Ag3SbCl8 (C222) | r²SCAN+rVV10 | electron effective mass 2.40 m₀
HfZn3 (P63/mmc) | r2SCAN (remark: elastically unstable) | crystallographic density D_x 9.94 g/cm3
ZrNi6Zn6 (Immm) | r2SCAN | ħω_p 3.79 eV | root mean square (RMS) electron velocity on the Fermi surface 3.85 ×10⁵ m/s | ρ·λ 14.4 ×10⁻¹⁶ Ω m² | minimum unscreened plasma frequency 2.68 eV | maximum Drude plasma frequency 5.08 eV | resistivity × MFP along the best axis 8.54 ×10⁻¹⁶ Ω m²
C18H14BrNO2 (P-1) | r²SCAN+rVV10 | electron effective mass 4.40 m₀
BaSrLa2Se4 (P2/m) | r²SCAN+rVV10 | hyperbolic window width 0.00 eV | mean imaginary dielectric constant ε₂ due to interband transitions at wavelengths of 800 to 2500 nm 2.6
ZrFeRh4Zn2 (P4/mmm) | r²SCAN+SOC | anisotropy constant K -0.47 MJ/m³ | magnetocrystalline energy -0.33 meV per magnetic atom | spin contribution to the magnetization 0.44 T
Hf3RhPd2Al3 (P-62m) | r2SCAN | ε_2^inter(0.5 eV) 23 | ε_2^inter(0.75 eV) 43 | ε_2^inter(1 eV) 20 | ε_2^inter(1.25 eV) 18 | ε_2^inter(1.5 eV) 22 | ε_2^inter(2 eV) 30
Cs4Y3ScSe8 (R-3m) | r²SCAN+rVV10 | formation energy -1.99 eV/atom